Computed values

CaAu6Zn6 (Immm); r²SCAN; density of states at the Fermi energy: 0.27 per eV per atom